Computed values

Formula, Space group, Functional, Result
Al3F12Fr2Na, "R-3m, rhombohedral", DFT-r2SCAN, effective mass of holes in the a–b plane 15 m₀; effective hole mass along the crystallographic c axis 34 m₀
C2H4N2O2, "P21/c, monoclinic", r2SCAN+rVV10, effective mass of holes at 2° to the c-axis 2.0 m₀; hole effective mass along b 7.6 m₀; hole effective mass at 2 degrees from the direction perpendicular to the bc plane 14 m₀
C12H14CuN4O4, "P21, monoclinic", r2SCAN+rVV10, hole effective mass along b 37 m₀; effective mass of holes at 5° to the c-axis 39 m₀
AuF6NaRb2, "I4/m, tetragonal", DFT-r2SCAN, effective mass of holes in the a–b plane 40 m₀; effective hole mass along the crystallographic c axis 3.0 m₀